{"formula": "MoTiS4", "sg": "P-6m2", "xc": "rev-vdW-DF2", "remark": "doubtful", "density of electronic states g(E) within roughly 0.2 eV on either side of the Fermi level [states/eV per atom]": 0.188}
{"formula": "ordered Ta0.75Nb0.25C", "sg": "Pmmm", "xc": "LDA", "remark": "doubtful: the k-mesh, or the interpolation on it, may be too coarse", "density of electronic states g(E) within roughly 0.2 eV on either side of the Fermi level [states/eV per atom]": 0.320}